Calculated properties

At the r²SCAN+rVV10 level, Ru2HfSi in Fm-3m shows a magnetic moment of 0.00 μB/atom.